ZB indium phosphide, Be replacing In, charge -1, atom: In with 4 P at 2.56 to 2.58 Å, 4.1 Å from the defect; DFT-r2SCAN; Bader charge of In (ground state): 0.81 e; change in the Bader charge of In (from the perfect crystal): -0.01 e